When neutral Sn on the Pb site (Sn_Pb) (site 2 of 2) in lead cadmium tin sulfide Pb2CdSnS4 [Pmm2] (32-atom cell, from the pure elements) is calculated with r2SCAN, the defect formation enthalpy ΔHf is 0.6 eV.
We ran WC on a neutral O interstitial defect (O_i) in lithium barium indium chloride LiBaInCl6 [P312] (27-atom cell, from the pure elements) (remark: doubtful: it includes the strain energy of another functional's geometry) and found that its defect formation enthalpy ΔHf is 0.6 eV.
We ran N12 on a neutral missing F atom (Va_F) in MnVP2O8F2 [P-1] (28-atom cell, from the pure elements) (remark: doubtful: it includes the strain energy of another functional's geometry) and found that its defect formation enthalpy ΔHf is 3.0 eV.
We ran r2SCAN on a neutral missing O atom (v_O) in barium hafnium iron oxide Ba2HfFeO6 [Fm-3m] (30-atom cell, from the pure elements) and found that its defect formation enthalpy ΔHf is 2.1 eV.
When neutral Au on the Ru site (Au_Ru) in RuAuZn2 intermetallic [P4/mmm] (32-atom cell, from the pure elements) is calculated with optPBE-vdW (remark: doubtful: it includes the strain energy of another functional's geometry), the defect formation enthalpy ΔHf is 0.0 eV.
We ran PET-OMat-S (machine-learned potential) on neutral Zn on the Ag site (Zn_Ag) (11-fold site) in MgAg5Zn intermetallic [P4/mmm] (28-atom cell, from the pure elements) and found that its defect formation enthalpy ΔHf is 0.1 eV.
We ran r2SCAN on a neutral O interstitial defect (O_i) in zinc niobium fluoride ZnNbF6 [P312] (24-atom cell, from the pure elements) and found that its defect formation enthalpy ΔHf is -4.3 eV.
We ran r2SCAN on neutral Au on the Sb site (Au_Sb) in palladium gold tin antimonide Pd2AuSnSb [P3m1] (30-atom cell, from the pure elements) and found that its defect formation enthalpy ΔHf is 0.1 eV.
When neutral Cd on the Zn site (Cd_Zn) in ordered Cd0.5Zn0.5O [P-4m2] (32-atom cell, from the pure elements) is calculated with r2SCAN, the defect formation enthalpy ΔHf is 1.1 eV.
We ran rev-vdW-DF2 on a neutral missing S atom (v_S) (site 2 of 2) in BaCu2GeS4 [P3121] (24-atom cell, from the pure elements) (remark: doubtful: it includes the strain energy of another functional's geometry) and found that its defect formation enthalpy ΔHf is 2.0 eV.
When a neutral N interstitial defect (N_i) in Co2NiAl3 intermetallic [P4/mmm] (24-atom cell, from the pure elements) is calculated with HSE06 (remark: doubtful: it includes the strain energy of another functional's geometry), the defect formation enthalpy ΔHf is 1.8 eV.
When a neutral Zn-on-Al antisite in Zn2CrAl3O8 [R-3m] (28-atom cell, from the pure elements) is calculated with r2SCAN (remark: doubtful), the defect formation enthalpy ΔHf is 5.4 eV.
We ran MACE-MPA-0 (machine-learned potential) on a neutral Sc vacancy (3-fold site) in Sc3P2Bi [P63/mmc] (36-atom cell, from the pure elements) and found that its defect formation enthalpy ΔHf is 3.3 eV.
We ran PET-OMAD-S (machine-learned potential) on a neutral missing S atom (v_S) (site 9 of 9) in ordered Sn0.8Ge0.2S0.9Se0.1 [P1] (40-atom cell, from the pure elements) and found that its defect formation enthalpy ΔHf is 1.7 eV.
When neutral Te on the Zn site (Te_Zn) (next to 1 Se and 3 Te) in Cd3Zn3SeTe5 [P3m1] (36-atom cell, from the pure elements) is calculated with PBEsol, the defect formation enthalpy ΔHf is 2.3 eV.
When neutral Pt on the Mo site (Pt_Mo) (site 1 of 4) in W2Mo7Pt3 intermetallic [Pm] (24-atom cell, from the pure elements) is calculated with PET-MAD-S 1.6 (machine-learned potential), the defect formation enthalpy ΔHf is -1.3 eV.
When a neutral native Ga interstitial (Ga_i) in silver gallium bismuth sulfide Ag3GaBi3S8 [R-3m] (30-atom cell, from the pure elements) is calculated with LDA (remark: doubtful: it includes the strain energy of another functional's geometry), the defect formation enthalpy ΔHf is -1.1 eV.
When neutral vanadium on the Cu site in VCuGa2 intermetallic [P4/mmm] (32-atom cell, from the pure elements) is calculated with r2SCAN, the defect formation enthalpy ΔHf is 0.4 eV.
We ran MACE-MPA-0+D3(BJ) (machine-learned potential) on a neutral native La interstitial (La_i) in lanthanum iridium oxide La6IrO12 [R-3] (38-atom cell, from the pure elements) and found that its defect formation enthalpy ΔHf is -4.3 eV.
When a neutral Sn interstitial in AgSnBi [F-43m] (24-atom cell, from the pure elements) is calculated with PET-MAD-S 1.6 (machine-learned potential), the defect formation enthalpy ΔHf is 1.1 eV.
We ran PBEsol on a neutral Hf vacancy in Hf2V3Co [R-3m] (24-atom cell, from the pure elements) and found that its defect formation enthalpy ΔHf is 4.8 eV.
We ran PET-OMat-S (machine-learned potential) on a neutral native Al interstitial (Al_i) in LuAuAl intermetallic [P31m] (27-atom cell, from the pure elements) and found that its defect formation enthalpy ΔHf is 2.9 eV.
When a neutral B interstitial defect (B_i) in Sr3Zn8Ga3 intermetallic [C2/m] (28-atom cell, from the pure elements) is calculated with vdW-DF3-opt1 (remark: doubtful: it includes the strain energy of another functional's geometry), the defect formation enthalpy ΔHf is 0.3 eV.
We ran r²SCAN+SOC on a neutral missing Zn atom (v_Zn) (site 5 of 8) in ordered ZnS0.375Te0.625 [Pm] (32-atom cell, from the pure elements) (remark: doubtful: it includes the strain energy of another functional's geometry) and found that its defect formation enthalpy ΔHf is 2.2 eV.